DFT (r2SCAN) gives Rh2YLa (P4/mmm, no. 123) a reflectance (450 nm) of 45 %, a reflectance (550 nm) of 44 %, a reflectance (633 nm) of 51 % and a reflectance (650 nm) of 53 %. r2SCAN+U predicts that FeTaO4 (C2/m) has a mean Bader charge (Fe) of 1.97 e, a mean Bader charge (Ta) of 3.01 e and a mean Bader charge (O) of -1.24 e. r2SCAN+rVV10 shifted to the HSE06 gap gives Sn3PbBr8 (R-3m, no. 166) a refractive index at long wavelengths of 2.27, an electronic permittivity of 5.17, a refractive index at 589 nm of 2.41, a birefringence at long wavelengths of 0.081, a birefringence at 589 nm of 0.085 and a Abbe number of 12. r2SCAN+U+rVV10 gives Tl2VBr5 (Cmcm) an electrons per atom (filled shells, Tl 6s) of 2.0, a band centre from the valence band top (filled shells, Tl 6s) of -3.55 eV, an electrons per atom (filled shells, Tl 6p) of 0.8, an electrons per atom (filled shells, V 3d) of 3.5, a band centre from the valence band top (filled shells, V 3d) of -1.73 eV and an electrons per atom (filled shells, Br 4p) of 5.4.